When an O atom (in C4CrO4; bonded to C, and to Ru of the surface; O-C 1.21 Å, O-surface Ru 2.24 Å) of reacted Cr(CO)6 (split into C4CrO4 (on Ru) and 2 × CO (on Ru)) on bare Ru(0001) (coverage 0.99 per nm²) is calculated with RPBE ΔSCF on r2SCAN+rVV10 geometries (remark: not checked against measurements; other products may be lower), the core-level O 1s binding-energy shift (relative to O bonded to C in gaseous Cr(CO)6, after adding the adsorbate-free surface's work function) is -3.48 eV.
We ran LAK ΔSCF on r2SCAN geometries on the O atom (of those within 4 Å) whose 1s level changes most at an O vacancy (charge 0) in InGaZnO4 with an amorphous structure (remark: not checked against measurements; a learned potential made the glass; some sites may ionize in a larger cell; some sites include a lasting rearrangement of the glass) and found that its core-level O 1s binding-energy shift (relative to its element's mean in the defect-free film, mean over 64 sites) is -0.08 eV, its core-level O 1s binding-energy shift (relative to its element's mean in the defect-free film, lowest of 64 sites) is -1.24 eV, its core-level O 1s binding-energy shift (relative to its element's mean in the defect-free film, highest of 64 sites) is 1.06 eV, its scatter (1σ) of the core-level O 1s binding-energy shift (over 64 sites) is 0.48 eV, its core-level O 1s binding-energy shift (relative to its element's mean in the defect-free film, mean over the 3 sites where it's bonded to 2 Ga and 1 Zn) is 0.45 eV and its core-level O 1s binding-energy shift (relative to its element's mean in the defect-free film, mean over the 6 sites where it's bonded to 1 Ga and 2 Zn) is -0.37 eV.
We ran RPBE ΔSCF on r2SCAN+rVV10 geometries on an O atom (bonded to O, and to Si of the surface) of intact adsorbed O2 on clean C54 TiSi2(001) surface (adsorbed at an areal density of 0.64/nm²) (remark: not checked against measurements; the thin slab distorts; the surface is metastable, as it has a lower form; at best metastable, as a reacted form is lower) and found that its core-level O 1s binding-energy shift (relative to O bonded to 2 H in gaseous H2O, after adding the adsorbate-free surface's work function) is -4.83 eV.
When an O atom (bonded to 1 H at 0.96 Å and 1 Si at 1.61 Å with an angle of 115°; 3.8 Å into the amorphous SiO2 from the interface) in a stack of SiO2 on (001) silicon is calculated with PBEsol ΔSCF on HSE06 geometries (remark: atoms' shifts narrowly missed their lab check; one small model of the interface), the core-level O 1s binding-energy shift (relative to the mean line inside the amorphous SiO2) is -0.18 eV, the initial-state part of the O 1s shift (relative to the mean line inside the amorphous SiO2) is -0.42 eV and the final-state (screening) part of the O 1s shift (relative to the mean line inside the amorphous SiO2) is 0.24 eV.
When an O atom (bonded to 3 Al at 1.80 to 1.98 Å; 4.7 Å from the defect's centre; 1.2 Å into the amorphous Al2O3 from the interface) at an O vacancy (charge +2; 2.0 Å into the amorphous Al2O3 from the interface) in a stack of a-Al2O3 on a-InGaZnO4 is calculated with PBEsol ΔSCF on HSE06 geometries (remark: atoms' shifts narrowly missed their lab check; one small model of the interface; includes a wider rearrangement of the stack; the band offset between the layers probably has the wrong sign; not converged with the cell's size), the core-level O 1s binding-energy shift (relative to the mean line inside the amorphous InGaZnO4 without the defect) is 1.17 eV and the initial-state part of the O 1s shift (relative to the mean line inside the amorphous InGaZnO4 without the defect) is 0.00 eV.
When an O atom (bonded to 3 Zr at 2.04 to 2.10 Å; 6.1 Å into the amorphous ZrO2 from the interface) in a stack of a-ZrO2 on a-SiO2 is calculated with HSE06 ΔSCF (remark: atoms' shifts narrowly missed their lab check; one small model of the interface), the core-level O 1s binding-energy shift (relative to the mean line inside the amorphous ZrO2) is -0.05 eV.
When a hydroxyl's O at interstitial H (charge -1; with two electrons trapped on metals) in a-InGaO (In:Ga = 2:1) is calculated with r2SCAN ΔSCF (remark: a learned potential made the glass; without the cell's charged background, about 0.2 eV higher per unit of positive charge; some sites may ionize in a larger cell; some sites aren't minima in HSE06; some sites include a lasting rearrangement of the glass; most sites are probably less stable than at charge +1), the core-level O 1s binding-energy shift (relative to its element's mean in the defect-free film, mean over 8 sites) is 1.18 eV, the core-level O 1s binding-energy shift (relative to its element's mean in the defect-free film, lowest of 8 sites) is 0.23 eV and the core-level O 1s binding-energy shift (relative to its element's mean in the defect-free film, highest of 8 sites) is 2.07 eV.
We ran LAK ΔSCF on r2SCAN geometries on the O atom (of those within 4 Å) whose 1s level changes most at an O vacancy holding two H (charge 0) in amorphous phase of In-Ga-Zn-O with 1:1:4 cation stoichiometry (remark: not checked against measurements; a learned potential made the glass; some sites include a lasting rearrangement of the glass) and found that its core-level O 1s binding-energy shift (relative to its element's mean in the defect-free film, mean over 4 sites) is -0.01 eV, its core-level O 1s binding-energy shift (relative to its element's mean in the defect-free film, lowest of 4 sites) is -0.41 eV, its core-level O 1s binding-energy shift (relative to its element's mean in the defect-free film, highest of 4 sites) is 0.45 eV and its scatter (1σ) of the core-level O 1s binding-energy shift (over 4 sites) is 0.36 eV.
When an O atom (bonded to 2 Si at 1.62 to 1.68 Å with an angle of 117°; 3.1 Å from the defect's centre; 0.4 Å into the amorphous SiO2 from the interface) at a Ge dangling bond (backed by two Si and one Ge) (charge 0; spin moment 1 μB; 1.4 Å into the Si0.5Ge0.5 from the interface) in a stack of SiO2 film on a relaxed Si0.5Ge0.5(001) substrate is calculated with r2SCAN ΔSCF on HSE06 geometries (remark: atoms' shifts narrowly missed their lab check; one small model of the interface; the alloy is an ordered stand-in; the mean of any spin-split line), the core-level O 1s binding-energy shift (relative to the mean line inside the amorphous SiO2 without the defect) is -1.38 eV.
We ran LAK ΔSCF on r2SCAN geometries on an O atom (neighbours Ga at 1.86 Å (which has 4 O), In at 2.11 Å (5 O), In at 2.12 Å (6 O); 3.4 Å from the defect) at an O vacancy holding one H (charge -1; as H on metal; the missing O was bonded to 3 In and 1 Ga; nearest metals Ga at 1.6 Å, In at 2.3 Å, In at 2.6 Å, In at 3.0 Å and In at 3.6 Å) in amorphous In-Ga oxide (In:Ga = 3:1) (remark: not checked against measurements; a learned potential made the glass; it may ionize in a larger cell; metals trap two of the electrons, and in HSE06 such forms are almost never as stable as charge +1; without the cell's charged background, about 0.2 eV higher per unit of positive charge) and found that its core-level O 1s binding-energy shift (relative to its element's mean in the defect-free film) is 0.11 eV.
We ran r2SCAN ΔSCF on r2SCAN+rVV10 geometries on an O atom (in CH3O3S; bonded to S; accepting an H bond from O) of the adsorbed product of the step OH* + MeSO3H → O3SMe* + H2O on (0001)-oriented hexagonal La2O3 with a hydroxylated surface carrying 10.0 OH sites per nm² (adsorbed at an areal density of 0.83/nm²) (remark: not checked against measurements; one of several forms of this termination; the surface is metastable, as it has a lower form; the product may have lower forms; a little less sure, as it converged slowly) and found that its core-level O 1s binding-energy shift (relative to O bonded to S in gaseous MeSO3H) is -2.29 eV and its final-state (screening) part of the O 1s shift (relative to O bonded to S in gaseous MeSO3H) is -1.40 eV.
When Al on Si's site next to a vacancy of O in alpha-quartz SiO2 in P3221 (charge +1, atom: O with 3 Si at 1.77 to 1.82 Å, 1.8 Å from the defect) is calculated with r2SCAN ΔSCF (remark: such values missed their lab check; an unsure alignment), the core-level O 1s binding-energy shift (relative to the perfect crystal) is 3.02 eV and the initial-state part of the O 1s shift (relative to the perfect crystal) is 3.42 eV.
When an O atom (of a hydroxyl; neighbours Ga at 1.87 Å (which has 5 O); H at 0.969 Å; 0.97 Å from the defect) at interstitial H (charge -1; as a hydroxyl; nearest metals Ga at 2.4 Å, Zn at 2.6 Å, In at 3.0 Å, Ga at 3.1 Å and Zn at 3.3 Å) in amorphous phase of In-Ga-Zn-O with 1:3:2 cation stoichiometry is calculated with r2SCAN ΔSCF (remark: a learned potential made the glass; metals trap two of the electrons, and in HSE06 such forms are almost never as stable as charge +1; includes a lasting rearrangement of the glass; without the cell's charged background, about 0.2 eV higher per unit of positive charge), the core-level O 1s binding-energy shift (relative to its element's mean in the defect-free film) is 1.06 eV.
When an O atom (neighbours Ga at 1.85 Å (which has 5 O), In at 2.05 Å (5 O), In at 2.05 Å (4 O)) in amorphous In-Ga-Zn oxide (In:Ga:Zn = 4:1:1) (defect-free, quenched sample 2) is calculated with r2SCAN ΔSCF (remark: not checked against measurements; a learned potential made the glass), the core-level O 1s binding-energy shift (relative to its element's mean in the defect-free film) is 0.32 eV.
We ran r2SCAN ΔSCF on an O atom (bonded to 3 Al at 1.76 to 2.03 Å; 2.7 Å from the defect's centre; 5.3 Å into the amorphous Al2O3 from the electrode's outer plane) at interstitial O (3.5 Å into the amorphous Al2O3 from the electrode's outer plane) in a stack of amorphous Al2O3 between Mo(110) electrodes with 6.2 more O per nm² (remark: atoms' shifts narrowly missed their lab check; one small model of the interface; the stack has a lower, rebuilt form; includes a wider rearrangement of the stack) and found that its core-level O 1s binding-energy shift (relative to the same atom without the defect) is -0.69 eV.
When an O atom (bonded to 3 Si at 1.82 to 1.86 Å; 4.2 Å from the defect's centre; 1.0 Å into the amorphous SiO2 from the interface at the Si face (0001) of 4H-SiC) at an O vacancy (charge +2; 3.0 Å into the amorphous SiO2 from the interface at the Si face (0001) of 4H-SiC) in a stack of nitrided SiO2 on the polar faces of 4H-SiC is calculated with r2SCAN ΔSCF on HSE06 geometries (remark: atoms' shifts narrowly missed their lab check; one small model of the interface; not converged with the cell's size), the core-level O 1s binding-energy shift (relative to the mean line inside the amorphous SiO2 without the defect) is 1.99 eV.
We ran r2SCAN ΔSCF on an O atom (neighbours Zn at 1.95 Å (which has 5 O), In at 2.04 Å (5 O), In at 2.12 Å (6 O); 2.78 Å from the defect) at an O vacancy (charge 0; the missing O was bonded to 4 In; nearest metals In at 2.2 Å, In at 2.2 Å, In at 2.4 Å, In at 2.4 Å and In at 3.1 Å) in amorphous phase of In-Ga-Zn-O with 4:2:3 cation stoichiometry (remark: not checked against measurements; a learned potential made the glass) and found that its core-level O 1s binding-energy shift (relative to its element's mean in the defect-free film) is -0.89 eV.
We ran HSE06 ΔSCF on r2SCAN geometries on the aluminum-silicon pair (Al(Ga)–Si(Ga)) in β-Ga2O3 in C2/m (charge +1, on the Ga site with 6 O at 1.94 to 2.07 Å and the Ga site with 4 O at 1.84 to 1.87 Å, atom: O with 1 Si at 1.66 Å and 1 Al at 2.00 Å, 1.7 Å from the defect) (remark: such values missed their lab check) and found that its core-level O 1s binding-energy shift (relative to the same site in the perfect crystal) is 0.75 eV and its core-level O 1s binding-energy shift (relative to the mean over O's sites in the perfect crystal) is 0.85 eV.
When lanthanum on the strontium site (La(Sr)) in tetragonal SrTiO3 in I4/mcm (charge +1, atom: O with 2 Ti at 1.96 to 1.99 Å, 1 La at 2.58 Å and 3 Sr at 2.73 to 2.97 Å, 2.6 Å from the defect) is calculated with PBEsol ΔSCF on r2SCAN geometries (remark: such values missed their lab check), the core-level O 1s binding-energy shift (relative to the same site in the perfect crystal) is 0.04 eV and the core-level O 1s binding-energy shift (relative to the mean over O's sites in the perfect crystal) is 0.04 eV.
When an O atom (neighbours Ga at 2.00 Å (which has 6 O), Zn at 2.02 Å (4 O), In at 2.19 Å (5 O), In at 2.35 Å (5 O)) in amorphous phase of In-Ga-Zn-O with 3:2:1 cation stoichiometry (defect-free, melt-quenched sample 2) is calculated with LAK ΔSCF on r2SCAN geometries (remark: not checked against measurements; a learned potential made the glass), the core-level O 1s binding-energy shift (relative to its element's mean in the defect-free film) is -0.52 eV.
When an O atom (neighbours Ga at 1.88 Å (which has 4 O), Ga at 1.92 Å (4 O), Ga at 1.98 Å (4 O); 1.92 Å from the defect) at an O vacancy (charge +2; the missing O was bonded to 2 Ga and 2 Zn; nearest metals Ga at 1.8 Å, Ga at 2.4 Å, Zn at 2.5 Å, Zn at 2.8 Å and Zn at 2.8 Å) in amorphous Ga-Zn oxide (Ga:Zn = 1:1) is calculated with LAK ΔSCF on r2SCAN geometries (remark: not checked against measurements; a learned potential made the glass; includes a lasting rearrangement of the glass; without the cell's charged background, about 0.2 eV higher per unit of positive charge), the core-level O 1s binding-energy shift (relative to its element's mean in the defect-free film) is 1.02 eV.
We ran HSE06 ΔSCF on an O atom (bonded to 2 Al at 1.74 to 1.77 Å with an angle of 112°; 4.7 Å into the amorphous Al2O3 from the interface) in a stack of amorphous ZrO2 on amorphous Al2O3 (remark: atoms' shifts narrowly missed their lab check; one small model of the interface; includes this model's interface dipole) and found that its core-level O 1s binding-energy shift (relative to the mean line inside the amorphous ZrO2) is 0.30 eV.
When molybdenum on the aluminum site (Mo(Al)) in alpha-Al2O3 (charge +3, atom: O with 1 Mo at 1.83 Å and 3 Al at 1.94 to 2.15 Å, 1.8 Å from the defect) is calculated with PBEsol ΔSCF on r2SCAN geometries (remark: such values missed their lab check), the core-level O 1s binding-energy shift (relative to the perfect crystal) is 2.07 eV.
We ran HSE06 ΔSCF on an O atom (bonded to 2 Hf at 2.08 to 2.22 Å and 2 Zr at 2.10 to 2.44 Å; 2.8 Å into the orthorhombic Hf0.5Zr0.5O2 from the interface) in a stack of orthorhombic Hf0.5Zr0.5O2(100) on amorphous Al2O3 (remark: atoms' shifts narrowly missed their lab check; one small model of the interface; the alloy is an ordered stand-in) and found that its core-level O 1s binding-energy shift (relative to the mean line inside the orthorhombic Hf0.5Zr0.5O2) is 0.04 eV.